Computed values

Formula, Symmetry, System, Functional, Remark, Result
SrCuGaN, P4/nmm, "(100) surface, 15.0 Å film", OFR2, doubtful: it includes the strain energy of another functional's geometry, surface energy 1.05 J/m²
tetragonal Ag4Cu3(100) surface, "I4mm, No. 107", 4.2 Å thick, HSE06, doubtful: it includes the strain energy of another functional's geometry, surface energy 1.05 J/m²
orthorhombic ScAl3N4, "Amm2, No. 38", "neutral O interstitial, 64-atom simulation cell", HSE06, -, calculated widest gap near the Fermi level 3.888 eV; calculated gap between filled and empty levels 3.888 eV
cubic YIn3N4, "Pm-3m, No. 221", "C substituting for N (next to 6 In), 6.25% C-doped", r2SCAN, -, density of states within about 0.4 eV of the Fermi level 0.300 states/eV per atom